With r2SCAN+rVV10, we obtain for CsScBr4 (C2/c) a field gradient Vzz (Cs) of -7.63 ×10²¹ V/m², a field gradient's asymmetry (Cs) of 0.09, a quadrupole coupling size (Cs) of 0.633 MHz, a highest NQR line (Cs) of 0.136 MHz, a field gradient Vzz (Sc) of 1.18 ×10²¹ V/m² and a field gradient's asymmetry (Sc) of 0.26.
With r2SCAN+rVV10, we obtain for Pb6O4(BO3)(NO3) (Pmmn) a field gradient Vzz (B) of 2.59 ×10²¹ V/m², a field gradient's asymmetry (B) of 0.17, a quadrupole coupling size (B) of 2.54 MHz, a highest NQR line (B) of 1.28 MHz, a field gradient Vzz (N) of -0.38 ×10²¹ V/m² and a field gradient's asymmetry (N) of 0.64.
With r2SCAN, we obtain for YWFe11 (Imm2) a field gradient Vzz (Y) of 0.85 ×10²¹ V/m², a field gradient's asymmetry (Y) of 0.18, a field gradient Vzz (W) of -15.0 ×10²¹ V/m² and a field gradient's asymmetry (W) of 0.84.
With r2SCAN+rVV10, we obtain for RbSrInCl6 (P-31c) a field gradient Vzz (Rb) of -0.012 ×10²¹ V/m², a field gradient's asymmetry (Rb) of 0.00, a quadrupole coupling size (Rb) of 0.038 MHz, a highest NQR line (Rb) of 0.019 MHz, a field gradient Vzz (Sr) of 3.20 ×10²¹ V/m² and a field gradient's asymmetry (Sr) of 0.00.
With r2SCAN+rVV10, we obtain for GaSnBrCl4 (C2/m) a field gradient Vzz (Ga) of 2.36 ×10²¹ V/m², a field gradient's asymmetry (Ga) of 0.77, a quadrupole coupling size (Ga) of 9.77 MHz, a highest NQR line (Ga) of 5.35 MHz, a field gradient Vzz (Sn) of -12.8 ×10²¹ V/m² and a field gradient's asymmetry (Sn) of 0.76.
With r2SCAN, we obtain for Ag3Zn3Al2 (#12) a field gradient Vzz (Al) of 1.16 ×10²¹ V/m², a field gradient's asymmetry (Al) of 0.75, a quadrupole coupling size (Al) of 4.10 MHz and a highest NQR line (Al) of 1.13 MHz.
Calculations on RbMgTiF6 (#74) with r2SCAN+U yield a field gradient Vzz (Rb) of -1.27 ×10²¹ V/m², a field gradient's asymmetry (Rb) of 0.28, a quadrupole coupling size (Rb) of 4.10 MHz, a highest NQR line (Rb) of 2.08 MHz, a field gradient Vzz (Mg) of -1.43 ×10²¹ V/m² and a field gradient's asymmetry (Mg) of 0.15.
Calculations on Sm2HfS5 (#62) with r2SCAN yield a field gradient Vzz (Hf) of -12.0 ×10²¹ V/m², a field gradient's asymmetry (Hf) of 0.67, a quadrupole coupling size (Hf) of 978 MHz and a highest NQR line (Hf) of 200 MHz.
Calculations on Cs2Hg2SnCl4 (#139) with r2SCAN+rVV10 yield a field gradient Vzz (Cs) of 2.34 ×10²¹ V/m², a field gradient's asymmetry (Cs) of 0.00, a quadrupole coupling size (Cs) of 0.194 MHz, a highest NQR line (Cs) of 0.042 MHz, a field gradient Vzz (Sn) of -27.8 ×10²¹ V/m² and a field gradient's asymmetry (Sn) of 0.00.
With r2SCAN, we obtain for LiRaCuF6 (#149) a field gradient Vzz (Li) of 0.015 ×10²¹ V/m², a field gradient's asymmetry (Li) of 0.00, a quadrupole coupling size (Li) of 0.015 MHz, a highest NQR line (Li) of 0.007 MHz, a field gradient Vzz (Ra) of -26.8 ×10²¹ V/m² and a field gradient's asymmetry (Ra) of 0.00.
Calculations on Sc4Bi2N (#139) with r2SCAN yield a field gradient Vzz (Bi) of -4.42 ×10²¹ V/m², a field gradient's asymmetry (Bi) of 0.00, a quadrupole coupling size (Bi) of 45.1 MHz, a highest NQR line (Bi) of 7.52 MHz, a field gradient Vzz (N) of 1.46 ×10²¹ V/m² and a field gradient's asymmetry (N) of 0.00.
Calculations on Fr2CrSe2 (#72) with r2SCAN+rVV10 yield a field gradient Vzz (Fr) of -11.5 ×10²¹ V/m², a field gradient's asymmetry (Fr) of 0.78, a field gradient Vzz (Cr) of -4.11 ×10²¹ V/m², a field gradient's asymmetry (Cr) of 0.18, a quadrupole coupling size (Cr) of 14.9 MHz and a highest NQR line (Cr) of 7.50 MHz.